First-principles data

UAg2Tl2Se4(010) (C2/m), 6.3 Å thick film
functional: r2SCAN meta-GGA
net spin moment: 0.1 Bohr magnetons per atom

La2FePdO6(11-20) (R-3), 11.3 Å thick film
functional: DFT (PBEsol)
remark: not the ground state
net spin moment: 0.4 Bohr magnetons per atom

MnPt2Ni9 (P-3m1), (0001) surface, 12.4 Å film
functional: r2SCAN meta-GGA
net spin moment: 1.0 Bohr magnetons per atom

Fe3Ga2, (10-11) film, about 8 Å thick, with Cu for the outermost Fe
functional: HSE06 hybrid DFT
net spin moment: 1.3 Bohr magnetons per atom